First-principles data

* lonsdaleite silicon, substitutional Te atom (TeSi), 1 in every 72 substituted: r2SCAN (remark: doubtful) substitutional energy 2.01 eV